Computed values

Crystal  Case  Functional  Result
alpha-Al₂O₃  Fe interstitial (Feᵢ), spin-1/2 center with charge +3 and approximate inversion symmetry (C_i)  hybrid DFT (HSE06)  combined contribution of all aluminum atoms to the net spin magnetisation 0.00 electrons; combined contribution of all iron atoms to the net spin magnetisation 0.97 electrons; combined contribution of all oxygen atoms to the net spin magnetisation 0.02 electrons
2H-AlN  nitrogen–aluminum divacancy (VN–VAl), +1 charge state, S = 1/2, symmetry close to C1  hybrid DFT (HSE06)  combined contribution of all aluminum atoms to the net spin magnetisation 0.01 electrons; combined contribution of all nitrogen atoms to the net spin magnetisation 0.99 electrons